formula  space group  system  theory  result
GaAlLi2I8  C2  uniaxial [001] strain of +1.5%  SevenNet-l3i5 (machine-learned potential)  volume 44.9 Å3/atom
chromium disulfide  Pa-3  -  LDA  electronic DOS in a window of about ±0.4 eV centered on the Fermi energy 0.360 states/eV per atom; spin polarisation in the vicinity of the Fermi level -55.78 %; maximum spin magnetic moment on a single atom 2.171 μ_B